low-density amorphous structure of InGaZnO4 at 5.53 grams per cubic centimetre, O atom (bonded to 2 In, 1 Ga and 1 Zn; 3.81 Å from the defect) at an O vacancy holding one H (charge -1; as H on metal; the missing O was bonded to 3 In and 1 Ga; nearest metals Zn at 1.4 Å, In at 1.8 Å, In at 2.3 Å, Ga at 3.0 Å and Ga at 3.5 Å) by DFT (r2SCAN) (remark: not checked against measurements; a learned potential made the glass; metals trap two of the electrons, and in HSE06 such forms are almost never as stable as charge +1; includes a lasting rearrangement of the glass; without the cell's charged background, about 0.2 eV higher per unit of positive charge; with the core hole its sign may differ) → initial-state oxygen 1s core-electron binding energy minus its mean value in the film without defects 0.36 eV, O 1s BE shift (initial state only, same atom, defective minus pristine) 0.14 eV